DFT results

Q: What does DFT (r2SCAN) give for TaRh3Al2 [P4/mmm]?
A: The electron-phonon coupling parameter λ_ep is 0.32, the partial λ of the lowest three phonon branches relative to λ_tot is 72 %, the superconducting transition temperature is 0.00 K, the anisotropic T_c is 1.1 K, the electronic heat capacity coefficient renormalised by electron-phonon coupling is 5.5 mJ/(K² mol of formula units) and the N(E_F) for both spins is 0.30 per eV per atom.

Q: What does DFT (r2SCAN) give for Zr3Ni4Ge4 [Immm]?
A: The electron-phonon coupling parameter λ_ep is 0.21, the partial λ of the lowest three phonon branches relative to λ_tot is 17 %, the superconducting transition temperature is 0.00 K, the anisotropic T_c is 0.00 K, the electronic heat capacity coefficient renormalised by electron-phonon coupling is 9.5 mJ/(K² mol of formula units) and the N(E_F) for both spins is 0.30 per eV per atom.